DFT results

Q: What does r2SCAN give for C2 Ge1 Sc4 Zn1 in P-6m2?
A: The number of electrons in occupied 3d states per Sc atom is 1.8, the number of electrons in occupied 3d states per Zn atom is 10, the band center ε_3d − E_F of occupied Zn states is -7.12 eV, the number of electrons in occupied 4s states per Ge atom is 1.6, the band center ε_4s − E_F of occupied Ge states is -8.11 eV and the number of electrons in occupied 4p states per Ge atom is 3.0.

Q: What does r2SCAN give for As2 Ba2 O8 Pb1 in R-3m?
A: The number of electrons in occupied 4s states per As atom is 0.5, the centre of gravity of the occupied As 4s states with respect to the top of the valence band is -7.66 eV, the number of electrons in occupied 4p states per As atom is 1.2, the centre of gravity of the occupied As 4p states with respect to the top of the valence band is -4.23 eV, the number of electrons in occupied 2p states per O atom is 5.1 and the centre of gravity of the occupied O 2p states with respect to the top of the valence band is -2.02 eV.

Q: What does r2SCAN give for Pd1 Sn4 Sr2 Zn3 in P-4m2?
A: The number of electrons in occupied 5p states per Sn atom is 3.5 and the band center ε_5p − E_F of occupied Sn states is -2.73 eV.

Task: estimate the r2SCAN result for MgNiRhSb in F-43m.
Answer: number of electrons in occupied 3d states per Ni atom 9.1, band center ε_3d − E_F of occupied Ni states -1.85 eV, number of electrons in occupied 4d states per Rh atom 8.8, band center ε_4d − E_F of occupied Rh states -2.76 eV, number of electrons in occupied 5s states per Sb atom 1.6 and band center ε_5s − E_F of occupied Sb states -11.05 eV